Simulation summary

1. PdAu (P4/nmm), (100) surface, 4.3 Å film: r²SCAN DOS within ~0.2 eV of EF 0.979 states/eV per atom
2. CoSi2, (111) film, about 9 Å thick: GGA-PBE work function 5.14 eV
3. HfSnO4 (Cmmm), neutral Hf vacancy defect, 24-atom supercell, elemental reference states: PET-OMat-S (machine-learned potential) E_f 16.99 eV
4. CoAl4 (R-3m), (10-11) surface, 7.3 Å film: GGA-PBE mean distance to the closest neighbouring atom 2.508 angstrom, film thickness (nucleus to nucleus) 6.438 angstrom, minimum nearest-neighbour distance 2.373 angstrom